formula; space group; system; method; remark; result
InGaAlAs3; P3m1; -; PBE0; -; "calculated max. energy gap near E_F 1.711 eV; calculated gap between the highest occupied and lowest unoccupied levels 1.711 eV"
(11-20) Co2PBr surface; P-6m2; 8.1 Å thick film; GGA-PBE; -; "mean nearest-neighbor separation 2.228 angstrom; height difference between the highest and lowest nuclei in the film 8.156 angstrom; shortest nearest-neighbor distance 2.142 angstrom"
AlSb; F-43m; (110) surface, 15.2 Å film; PET-OMAD-S+D3(BJ) (machine-learned potential); -; surface energy 0.86 J/m²
CdZnAl4O8; F-43m; -; GGA-PBEsol; -; atomic volume 10.0 Å3/atom
C15 Laves phase BaPd2; Fd-3m; neutral Ba vacancy (V_Ba), simulation box of 24 atoms; r²SCAN; -; density of states N(E) averaged over approximately E_F ± 0.4 eV 0.302 states/eV per atom
TiMoAl10; P312; neutral Ti-on-Al antisite (Ti_Al) (site 4 of 5), simulation box of 36 atoms; GGA-PBEsol; -; density of states N(E) averaged over approximately E_F ± 0.4 eV 0.474 states/eV per atom
(100) Pt2GeSi surface; Pmn2_1; 7.2 Å thick film; PET-OMAD-S (machine-learned potential); -; surface energy 1.53 J/m²
Hf2Ti2CN3; R-3m; -; GGA-PBE; -; density of states N(E) averaged over approximately E_F ± 0.2 eV 0.342 states/eV per atom
PbGeS3; -; neutral Pb vacancy (V_Pb) in a sheet, simulation box of 20 atoms; HSE06; doubtful; electron affinity 5.18 eV
(110) LiAsSe2 surface; C2/m; 21.6 Å thick film; HSE06@PBE; doubtful: the cells may differ in a second way, such as a distortion that only some of them made, so their differences needn't come from the stated change; ionization energy 5.25 eV
KNa3Ga6; I4mm; -; PET-MAD-S 1.6 (machine-learned potential); -; "Voigt–Reuss–Hill shear modulus 14.87 GPa; isotropic Young's modulus in the Voigt–Reuss–Hill (VRH) scheme 38.45 GPa; Γ-point frequency of the computational cell's topmost phonon branch 304.4 cm^-1; Poisson's ratio (Voigt–Reuss–Hill average) 0.293; polycrystalline longitudinal sound velocity 3.747 km s⁻¹; speed of sound (shear waves, polycrystal) 2.029 km s⁻¹"
MoSeTe; P-3m1; sheet, 3 layers; GLLB-SC; -; effective mass of electrons 0.58 mₑ